Simulation summary

[G0W0 from r²SCAN] Ba2Nb5V3O12 (space group Cmmm): Fermi-level band narrowing in r2SCAN-based single-shot GW = -4 %, occupied quasiparticle bandwidth from one-shot GW on r2SCAN = 8.61 eV, G_0W_0(r²SCAN) QP spectral weight Z at the Fermi energy = 0.61
[r²SCAN+rVV10] GaGeAsSe (space group R3m): ρ_calc = 5.04 g/cm^3, cohesive energy per atom = 3.57 eV per atom
[DFT-r2SCAN] Mn3Al (space group I4/mmm): bulk modulus = 100 GPa
[r²SCAN+rVV10] Cs3AlSb2 (space group P21/c): E_f = -0.58 eV per atom
[DFT-HSE06] CrWO₄ (space group P4̄2₁m): volume = 10.5 Å3/atom
[r²SCAN+rVV10] Sb(BO3)(TeO3) (space group P31c): E_f = -1.68 eV per atom
[r²SCAN+rVV10] bismuth disulfide (space group C2/m), (203̄) surface (remark: may be polar): γ_surf = 0.56 J/m^2
[r²SCAN, without spin-orbit coupling, over all directions] TlF3 (space group R-3c): CBM effective mass = 0.49 m_e